DFT results

Hf3Al5B (space group R32)
functional: PET-OMat-S (machine-learned potential)
bulk modulus B: 117 GPa